{"formula": "In₂Cu₂SeS₃", "sg": "C2", "xc": "r²SCAN", "r2SCAN electron-phonon coupling constant λ at a doping of 0.1 holes per atom": 0.18, "r2SCAN logarithmically averaged phonon energy ħω_log at a doping of 0.1 holes per atom [meV]": 12.3, "anisotropic T_c at a doping of 0.1 holes per atom (r2SCAN) [K]": 0.0, "superconducting T_c at 0.1 holes/atom (r2SCAN) [K]": 0.0}
{"formula": "ordered In₀.₇₅Ga₀.₂₅P", "sg": "P4̄3m", "xc": "r²SCAN", "r2SCAN electron-phonon coupling constant λ at a doping of 0.1 holes per atom": 0.26, "r2SCAN logarithmically averaged phonon energy ħω_log at a doping of 0.1 holes per atom [meV]": 16.1, "anisotropic T_c at a doping of 0.1 holes per atom (r2SCAN) [K]": 0.0, "superconducting T_c at 0.1 holes/atom (r2SCAN) [K]": 0.0}
{"formula": "Ca₃AsP₂", "sg": "P6̄2m", "xc": "r²SCAN", "r2SCAN electron-phonon coupling constant λ at a doping of 0.1 holes per atom": 0.25, "r2SCAN logarithmically averaged phonon energy ħω_log at a doping of 0.1 holes per atom [meV]": 18.2, "anisotropic T_c at a doping of 0.1 holes per atom (r2SCAN) [K]": 0.0, "superconducting T_c at 0.1 holes/atom (r2SCAN) [K]": 0.0}
{"formula": "ZnCuAgGeTe₄", "sg": "I4̄", "xc": "r²SCAN", "r2SCAN electron-phonon coupling constant λ at a doping of 0.1 holes per atom": 0.33, "r2SCAN logarithmically averaged phonon energy ħω_log at a doping of 0.1 holes per atom [meV]": 7.8, "anisotropic T_c at a doping of 0.1 holes per atom (r2SCAN) [K]": 0.1, "superconducting T_c at 0.1 holes/atom (r2SCAN) [K]": 0.0}
{"formula": "SbAsTeSe₂", "sg": "R3m", "xc": "r²SCAN", "r2SCAN electron-phonon coupling constant λ at a doping of 0.1 holes per atom": 0.91, "r2SCAN logarithmically averaged phonon energy ħω_log at a doping of 0.1 holes per atom [meV]": 8.0, "anisotropic T_c at a doping of 0.1 holes per atom (r2SCAN) [K]": 5.7, "superconducting T_c at 0.1 holes/atom (r2SCAN) [K]": 5.6}
{"formula": "ordered GaSb₀.₇₅As₀.₂₅", "sg": "I4̄2m", "xc": "r²SCAN", "r2SCAN electron-phonon coupling constant λ at a doping of 0.1 holes per atom": 0.35, "r2SCAN logarithmically averaged phonon energy ħω_log at a doping of 0.1 holes per atom [meV]": 13.2, "anisotropic T_c at a doping of 0.1 holes per atom (r2SCAN) [K]": 0.2, "superconducting T_c at 0.1 holes/atom (r2SCAN) [K]": 0.2}
{"formula": "chalcopyrite InAgTe₂", "xc": "r²SCAN", "r2SCAN electron-phonon coupling constant λ at a doping of 0.1 holes per atom": 0.26, "r2SCAN logarithmically averaged phonon energy ħω_log at a doping of 0.1 holes per atom [meV]": 5.5, "anisotropic T_c at a doping of 0.1 holes per atom (r2SCAN) [K]": 0.0, "superconducting T_c at 0.1 holes/atom (r2SCAN) [K]": 0.0}
{"formula": "Cu2CdGeTe2S2", "sg": "C2", "xc": "r²SCAN", "r2SCAN electron-phonon coupling constant λ at a doping of 0.1 holes per atom": 0.29, "r2SCAN logarithmically averaged phonon energy ħω_log at a doping of 0.1 holes per atom [meV]": 11.3, "anisotropic T_c at a doping of 0.1 holes per atom (r2SCAN) [K]": 0.0, "superconducting T_c at 0.1 holes/atom (r2SCAN) [K]": 0.0}